Computed values

Compound & System & Method & Remark & QCC C_Q for In-115 [MHz] \\
\hline
amorphous InGaZnO4 & In atom (bonded to 6 O; 2.60 Å from the defect) at interstitial H (charge +1; as a hydroxyl; nearest metals In at 2.6 Å, In at 2.7 Å, Ga at 3.0 Å, Ga at 3.0 Å and Zn at 3.4 Å) & HSE06 on r²SCAN geometries & such values missed their lab check, which had only other elements; a learned potential made the glass & -242 \\